Calculated properties

According to DD-PBE0, InAl2N3 (P3m1) (-2% uniaxial strain along [0001]) has a calculated minimum vertical band gap of 2.643 eV.

According to r2SCAN+D3(BJ)+SOC, rhombohedral BaSrS₂O₈ (#148) (pressurized to 10 GPa) has a calculated minimum vertical band gap of 7.412 eV.